Simulation summary

transition-state theory on PBE0-D3(BJ) predicts that the gas-phase reaction AsCl3 + H2O → AsCl2(OH) + HCl (remark: not checked against measurements; the barrier from the reactants' complex may be much higher) has a log10 of the pseudo-first-order rate constant in s⁻¹ at 100 Pa of co-reactant and 200 °C of -3.8, a log10 of the pseudo-first-order rate constant in s⁻¹ at 100 Pa of co-reactant and 300 °C of -2.6 and a log10 of the pseudo-first-order rate constant in s⁻¹ at 100 Pa of co-reactant and 400 °C of -1.9.

transition-state theory on CCSD(T)//PBE0-D3(BJ) predicts that the gas-phase reaction RhCp(cod) + H2 → RhH(cod) + CpH (cod: 1,5-cyclooctadiene) (remark: not checked against measurements; the saddle lies below the separated products; oxidative addition wasn't searched) has a log10 of the pseudo-first-order rate constant in s⁻¹ at 100 Pa of co-reactant and 200 °C of -14.6, a log10 of the pseudo-first-order rate constant in s⁻¹ at 100 Pa of co-reactant and 300 °C of -11.4 and a log10 of the pseudo-first-order rate constant in s⁻¹ at 100 Pa of co-reactant and 400 °C of -9.2.

transition-state theory on r2SCAN-D4//PBE0-D3(BJ) gives the gas-phase reaction Ru(Me-amd)2 + H2O → Ru(OH)(Me-amd) + HMe-amd (Me-amd: N,N'-dimethylacetamidinato) (remark: not checked against measurements; the saddle lies below the separated products; the barrier from the reactants' complex may be much higher) a log10 of the pseudo-first-order rate constant in s⁻¹ at 100 Pa of co-reactant and 200 °C of -3.8, a log10 of the pseudo-first-order rate constant in s⁻¹ at 100 Pa of co-reactant and 300 °C of -1.5 and a log10 of the pseudo-first-order rate constant in s⁻¹ at 100 Pa of co-reactant and 400 °C of 0.1.

transition-state theory on PBE0-D3(BJ) gives the gas-phase reaction Sb(NEtMe)3 + H2O → Sb(NEtMe)2(OH) + HNEtMe (remark: not checked against measurements; the barrier from the reactants' complex may be much higher) a log10 of the pseudo-first-order rate constant in s⁻¹ at 100 Pa of co-reactant and 200 °C of -0.1, a log10 of the pseudo-first-order rate constant in s⁻¹ at 100 Pa of co-reactant and 300 °C of 0.3 and a log10 of the pseudo-first-order rate constant in s⁻¹ at 100 Pa of co-reactant and 400 °C of 0.6.

transition-state theory on ωB97M(2)//PBE0-D3(BJ) gives the gas-phase reaction B(NEt2)3 + HF → BF(NEt2)2 + HNEt2 (remark: not checked against measurements; the barrier from the reactants' complex may be much higher) a log10 of the pseudo-first-order rate constant in s⁻¹ at 100 Pa of co-reactant and 200 °C of -1.7, a log10 of the pseudo-first-order rate constant in s⁻¹ at 100 Pa of co-reactant and 300 °C of -0.9 and a log10 of the pseudo-first-order rate constant in s⁻¹ at 100 Pa of co-reactant and 400 °C of -0.3.

transition-state theory on CCSD(T)//PBE0-D3(BJ) gives the gas-phase reaction Al(OEt)3 + H2S → Al(OEt)2(SH) + EtOH (remark: not checked against measurements; the saddle lies below the separated products; the reactants first form a complex; the barrier from the reactants' complex may be much higher) a log10 of the pseudo-first-order rate constant in s⁻¹ at 100 Pa of co-reactant and 200 °C of 3.9, a log10 of the pseudo-first-order rate constant in s⁻¹ at 100 Pa of co-reactant and 300 °C of 3.6 and a log10 of the pseudo-first-order rate constant in s⁻¹ at 100 Pa of co-reactant and 400 °C of 3.4.

transition-state theory on ωB97M(2)//PBE0-D3(BJ) predicts that the gas-phase reaction Co(EtCp)2 + H2 → Co(EtCp)H + EtCpH (remark: not checked against measurements; the saddle lies below the separated products; the functionals disagree widely; far from the other functionals; a ground state's spin is unsure; the products need a change of spin; oxidative addition wasn't searched) has a log10 of the pseudo-first-order rate constant in s⁻¹ at 100 Pa of co-reactant and 200 °C of -20.8, a log10 of the pseudo-first-order rate constant in s⁻¹ at 100 Pa of co-reactant and 300 °C of -15.1 and a log10 of the pseudo-first-order rate constant in s⁻¹ at 100 Pa of co-reactant and 400 °C of -11.2.

transition-state theory on r2SCAN-D4//PBE0-D3(BJ) predicts that the gas-phase reaction Si2Cl6 + HF → Si(SiCl3)FCl2 + HCl (remark: not checked against measurements; the barrier from the reactants' complex may be much higher) has a log10 of the pseudo-first-order rate constant in s⁻¹ at 100 Pa of co-reactant and 200 °C of -6.2, a log10 of the pseudo-first-order rate constant in s⁻¹ at 100 Pa of co-reactant and 300 °C of -4.6 and a log10 of the pseudo-first-order rate constant in s⁻¹ at 100 Pa of co-reactant and 400 °C of -3.4.

transition-state theory on ωB97M-V//PBE0-D3(BJ) predicts that the gas-phase reaction Ir(iPr-amd)3 + H2O → Ir(OH)(iPr-amd)2 + HiPr-amd (iPr-amd: N,N'-diisopropylacetamidinato) (remark: not checked against measurements; the saddle lies below the separated products; the barrier from the reactants' complex may be much higher) has a log10 of the pseudo-first-order rate constant in s⁻¹ at 100 Pa of co-reactant and 200 °C of -7.6, a log10 of the pseudo-first-order rate constant in s⁻¹ at 100 Pa of co-reactant and 300 °C of -5.9 and a log10 of the pseudo-first-order rate constant in s⁻¹ at 100 Pa of co-reactant and 400 °C of -4.7.

transition-state theory on PBE0-D3(BJ) gives the gas-phase reaction Zr(OMe)4 + HF → ZrF(OMe)3 + MeOH (remark: not checked against measurements; the reactants first form a complex; the barrier from the reactants' complex may be much higher) a log10 of the pseudo-first-order rate constant in s⁻¹ at 100 Pa of co-reactant and 400 °C of 6.6.

transition-state theory on ωB97M-V//PBE0-D3(BJ) predicts that the gas-phase reaction TiCp(OMe)3 + NH3 → Ti(NH2)(OMe)3 + CpH (remark: not checked against measurements; the barrier from the reactants' complex may be much higher) has a log10 of the pseudo-first-order rate constant in s⁻¹ at 100 Pa of co-reactant and 200 °C of -11.1, a log10 of the pseudo-first-order rate constant in s⁻¹ at 100 Pa of co-reactant and 300 °C of -8.7 and a log10 of the pseudo-first-order rate constant in s⁻¹ at 100 Pa of co-reactant and 400 °C of -7.0.

transition-state theory on ωB97M(2)//ωB97M-V predicts that the gas-phase reaction ScCl3 + H2O → ScCl2(OH) + HCl (remark: not checked against measurements; the saddle lies below the separated products; the reactants first form a complex; a lower saddle may have been missed; the barrier from the reactants' complex may be much higher) has a log10 of the pseudo-first-order rate constant in s⁻¹ at 100 Pa of co-reactant and 200 °C of 5.0, a log10 of the pseudo-first-order rate constant in s⁻¹ at 100 Pa of co-reactant and 300 °C of 5.5 and a log10 of the pseudo-first-order rate constant in s⁻¹ at 100 Pa of co-reactant and 400 °C of 5.7.

transition-state theory on r2SCAN-D4//PBE0-D3(BJ) predicts that the gas-phase reaction ZrCp2Me2 + H2O → ZrCp2Me(OH) + CH4 (remark: not checked against measurements; the barrier from the reactants' complex may be much higher) has a log10 of the pseudo-first-order rate constant in s⁻¹ at 100 Pa of co-reactant and 200 °C of 0.2, a log10 of the pseudo-first-order rate constant in s⁻¹ at 100 Pa of co-reactant and 300 °C of 0.4 and a log10 of the pseudo-first-order rate constant in s⁻¹ at 100 Pa of co-reactant and 400 °C of 0.6.

transition-state theory on PBE0-D3(BJ) gives the gas-phase reaction Mo(OMe)6 + NH3 → Mo(NH2)(OMe)5 + MeOH (remark: not checked against measurements; the barrier from the reactants' complex may be much higher) a log10 of the pseudo-first-order rate constant in s⁻¹ at 100 Pa of co-reactant and 200 °C of -8.1, a log10 of the pseudo-first-order rate constant in s⁻¹ at 100 Pa of co-reactant and 300 °C of -6.4 and a log10 of the pseudo-first-order rate constant in s⁻¹ at 100 Pa of co-reactant and 400 °C of -5.2.

transition-state theory on PBE0-D3(BJ) predicts that the gas-phase reaction Sb(SiMe3)3 + NH3 → Sb(SiMe3)2(NH2) + SiHMe3 (remark: not checked against measurements; the barrier from the reactants' complex may be much higher) has a log10 of the pseudo-first-order rate constant in s⁻¹ at 100 Pa of co-reactant and 200 °C of -22.0, a log10 of the pseudo-first-order rate constant in s⁻¹ at 100 Pa of co-reactant and 300 °C of -17.6 and a log10 of the pseudo-first-order rate constant in s⁻¹ at 100 Pa of co-reactant and 400 °C of -14.6.

transition-state theory on ωB97M-V//PBE0-D3(BJ) predicts that the gas-phase reaction Ta(NEtMe)5 + HF → TaF(NEtMe)4 + HNEtMe (remark: not checked against measurements; the reactants first form a complex; the barrier from the reactants' complex may be much higher) has a log10 of the pseudo-first-order rate constant in s⁻¹ at 100 Pa of co-reactant and 200 °C of 3.4, a log10 of the pseudo-first-order rate constant in s⁻¹ at 100 Pa of co-reactant and 300 °C of 3.1 and a log10 of the pseudo-first-order rate constant in s⁻¹ at 100 Pa of co-reactant and 400 °C of 2.9.